First-principles data

According to PET-MAD-S 1.6 (machine-learned potential), ordered Sn0.5Ge0.5Te in R3m ((0001) biaxial strain, ε = +1%) has a total energy per atom referenced to zero strain of 1.008 meV atom⁻¹ and a mean in-plane stress (negative in compression) of 0.525 GPa.
At the CHGNet 0.3.0 (machine-learned potential) level, intermetallic MnFe2Pd4Pt5 in Pmm2 (under uniaxial strain of -1% in the [010] direction) shows a total energy per atom referenced to zero strain of 0.245 meV atom⁻¹ and a uniaxial tensile stress (negative in compression) of -0.486 GPa.
At the DFT-PBE level, ordered Ge0.25Si0.75 in P3m1 (under uniaxial strain of +1.6% in the [0001] direction) shows a total energy per atom referenced to zero strain of 3.032 meV atom⁻¹ and a uniaxial tensile stress (negative in compression) of 2.841 GPa.
At the MACE-MPA-0 (machine-learned potential) level, ordered Sn0.5Si0.5O2 in Cmmm ((010) biaxial strain, ε = +2.4%) shows a total energy per atom referenced to zero strain of 23.22 meV atom⁻¹ and a mean in-plane stress (negative in compression) of 14.41 GPa.